Calculated properties

| Compound | Symmetry | observed | Theory | Remark | ΔH_f [eV per atom] |
|---|---|---|---|---|---|
| Tl2AgBiCl6 | Fm-3m | - | r²SCAN | - | -1.0 |
| Sc3GaAl2N6 | P-3m1 | - | PET-OMAD-S (machine-learned potential) | - | -1.5 |
| ordered In₀.₈Ga₀.₂As₀.₄Sb₀.₆ | R3m, no. 160 | - | GGA-PBEsol | - | -0.1 |
| MgCaSr₂O₄ | I-4m2, no. 119 | - | r²SCAN | - | -2.9 |
| Sr3AsFBr2 | P4/mmm | - | r²SCAN | - | -2.4 |
| YNiSiN | P4/nmm | - | HSE | doubtful: it includes the strain energy of another functional's geometry | -1.2 |
| Zn₂RhSc₃ | P4/mmm, no. 123 | - | HSE | - | -0.7 |
| PbZn₂AuCa | I4mm, no. 107 | - | GGA-PBEsol | - | -0.3 |
| Y4MgAg | P4/mmm | - | MACE-MPA-0 (machine-learned potential) | - | -0.1 |
| Sc₂MgSiO₆ | R3, no. 146 | - | vdW-DF-C09 | doubtful: it includes the strain energy of another functional's geometry | -3.5 |
| HfSnO₃ | R3m, no. 160 | - | r²SCAN | - | -2.7 |
| Y₃SrSi₄ | Cm, no. 8 | - | DFT-LDA | - | -0.8 |
| GaPt₂Sc | I4/mmm, no. 139 | - | HSE | - | -1.2 |
| InPdPt | C2/m, no. 12 | - | optPBE-vdW | - | -0.4 |
| ordered Rb₀.₅K₀.₅CdP | P-3m1, no. 164 | - | GGA-PBEsol | - | -0.3 |
| Si₃As₄ | P6₃/m, no. 176 | - | HSE | - | 0.2 |
| NiSi | P63/mmc | NiSi (Pnma): formation enthalpy = -0.447 eV/atom (298 K) | PET-OMat-S (machine-learned potential) | - | 0.0 |
| PtFeP | P4/nmm, no. 129 | - | DFT-LDA | doubtful: it includes the strain energy of another functional's geometry | -0.5 |
| IrKTe₂ | P-3m1, no. 164 | - | HSE | - | -0.7 |
| Au₃BaSi | R3m, no. 160 | - | HSE | - | -0.5 |
| HfTiInN | P-3m1 | - | GGA-PBEsol | - | -1.2 |
| ordered Cd₀.₅Hg₀.₂₅Zn₀.₂₅S | R3m, no. 160 | - | DFT-LDA | - | -0.6 |
| ZnSnSe₂ | P6₃mc, no. 186 | - | rVV10 | - | -0.5 |
| MoZrTe₄ | Pmmn, no. 59 | - | r2SCAN+rVV10 | - | -0.5 |
| Ti₂HfS₅Se | P3m1, no. 156 | - | mBEEF | doubtful: it includes the strain energy of another functional's geometry | -1.4 |
| ordered K₀.₅Rb₀.₅AlSi | P4mm, no. 99 | - | r2SCAN+rVV10 | doubtful: it includes the strain energy of another functional's geometry | -0.1 |
| IrGe₂ | Pnnm, no. 58 | - | HSE | - | -0.3 |
| BiScO3 | R-3 | - | DFT-LDA | - | -2.7 |
| SrN₃F | P2₁/m, no. 11 | - | BEEF-vdW | - | -1.3 |
| HfZr3B4 | Cm | - | PET-OMAD-S (machine-learned potential) | - | -0.8 |
| BaSiF | R-3m, no. 166 | - | HSE | doubtful: it includes the strain energy of another functional's geometry | -2.1 |
| AuZnGa | P-62m | - | DFT-LDA | doubtful: it includes the strain energy of another functional's geometry | -0.2 |